Sn2S3Se [Cm] (Cm order with 33% unlike pairs) was studied in DFT-LDA, where its relative energy taking the Cm atomic ordering with 38% unlike-species pairs as zero equals -0.805 meV per atom.